Simulation summary

transition-state theory on optB88-vdW//r2SCAN+rVV10 gives the reaction O-H* + HfCp(OMe)3 → O-Hf(OMe)3* + CpH (HfCp(OMe)3 = (cyclopentadienyl)trimethoxohafnium) at a full inhibitor layer of butanethiol (bound by BuSH + OH* → C4H9S* + H2O; 3.3 per nm²), less one molecule per cell, on amorphous HfO2 surface bearing 6.7 OH groups per nm² (A = 1.19 nm², P = 10 Pa) (remark: not checked against measurements; one patch of a glass that a learned potential made; with estimated vibrations) a decadic logarithm of the rate coefficient in s⁻¹ for reaction out of the adsorbed state at 250 °C of -1.2.